First-principles data

intermetallic Y2AgAu3In2 (space group P-4m2) by PET-MAD-S 1.6 (machine-learned potential) → shear modulus (Hill average) 16.92 GPa, Young's modulus (Hill average) 47.34 GPa, highest zone-centre vibration of the computed cell 160.7 cm⁻¹, energy of mixing from YAg2In and YAu2In in the Fm-3m structure -4.971 meV/atom, Poisson's ratio (Hill average) 0.399, longitudinal speed of sound in a polycrystal 3.045 km/s